DFT results

According to r²SCAN, a CsCdIBr2(201) slab (P4/mmm) has a surface energy of 0.19 J m-2.